DFT results

r2SCAN+U+rVV10 predicts that C$_{2}$H$_{14}$Mn$_{2}$N$_{2}$O$_{10}$P$_{2}$ (P1) has a m$_{h}$* (∥ layers) of 27 m0, a hole density-of-states effective mass of 14 m0, a 300 K effective density of valence-band states N$_{V}$ of 1.3e+21 cm⁻³, an E(VB) − E(VB−1) in the spin channel of the valence-band maximum of 0.21 eV and a splitting between the highest spin-up and highest spin-down valence states of 0.03 eV.